- ordered MoS0.5Se1.5 in P3m1, no. 156: PBE0@PBE computed max. energy gap near EF 1.898 eV, computed energy gap between occupied and unoccupied states 1.898 eV
- Eu2H3Br in P-3m1, (11-20) surface, 7.9 Å film: HSE06 largest local spin magnetic moment μ_spin 6.729 Bohr magnetons
- Cd2OS in Cm, no. 8, point defect V(O)× (site 1 of 2), 32-atom simulation cell, with respect to the elemental phases: SevenNet-0 (machine-learned potential) formation energy 2.8 eV
- Hf3ZrTaS10 in P3m1, no. 156, point defect Nb(Hf) (site 2 of 3), site fraction 1/9: PBEsol+DMFT maximum PM-phase persistent d-shell moment 0.480 Bohr magnetons, largest instantaneous d-shell moment m_inst 1.704 Bohr magnetons